Computed values

1. PbMg₂ZnSeTe₃ (Amm2, No. 38): HSE06 hybrid DFT transverse speed of sound in a polycrystal 1.858 km/s, elastic Debye temperature 205.8 K
2. L12 NbAl₃: r2SCAN meta-GGA volume 16 Å³/atom
3. ordered SnS₁.₅Te₀.₅ (Pm, No. 6): HSE06+D3(BJ) volume 24 Å³/atom
4. Ta₃MoSi₂C₂ (P3m1, No. 156): PBEsol+DMFT largest lasting moment of a d shell in the paramagnet 0.099 μB, largest instantaneous moment of a d shell 1.728 μB, mass enhancement of the quasiparticles 1.029
5. ZnYSn₂ (P4/mmm, No. 123), on the lattice of MgYSn2: r2SCAN meta-GGA calculated band gap 0.0 eV
6. Ga4N3As (P3m1), -3% uniaxial strain along [1-100]: PET-MAD-S 1.6 (machine-learned potential) lowest optical phonon at the zone centre (negative if imaginary) 63.43 cm⁻¹
7. FeIr₂Rh (I4̄m2, No. 119): PET-OMat-S (machine-learned potential) volume 13 Å³/atom
8. HfSn4S10 (C2/m): rVV10 formation energy -0.7 eV/atom